Simulation summary

formula	symmetry	theory	result
Ga4AlN5	R3m, rhombohedral	GGA-PBEsol	elastic stiffness c13 86.66 GPa; elastic stiffness c33 399.2 GPa; elastic stiffness c44 93.02 GPa; ν_VRH 0.262; estimated Vickers hardness (empirical correlation) 16.29 GPa; polycrystalline P-wave velocity 7.750 km s⁻¹
BaPbTe2	R-3m	GGA-PBEsol	elastic stiffness c13 31.18 GPa; elastic stiffness c33 54.65 GPa; elastic stiffness c44 33.34 GPa; ν_VRH 0.278; polycrystalline P-wave velocity 3.108 km s⁻¹; polycrystalline transverse sound velocity 1.723 km s⁻¹